{"compound": "amorphous InGaZnO4 of low density (5.53 g/cm³)", "system": "O atom (of a hydroxyl; neighbours In at 2.10 Å (which has 6 O), In at 2.23 Å (4 O); H at 0.974 Å; 0.97 Å from the defect) at interstitial H (charge -1; as a hydroxyl; nearest metals In at 2.6 Å, In at 2.7 Å, In at 2.9 Å, Ga at 3.1 Å and In at 3.3 Å)", "method": "HSE06 on r2SCAN geometries", "remark": "such values missed their lab check; a learned potential made the glass; metals trap two of the electrons, and in HSE06 such forms are almost never as stable as charge +1; the sign means little, as η is near 1", "oxygen-17 quadrupolar coupling C_Q [MHz]": 5.84, "η_Q": 0.97}